{"formula": "Sc₄B₂SbTe", "sg": "#187", "xc": "DFT-PBEsol", "formation energy per atom [eV/atom]": -0.54}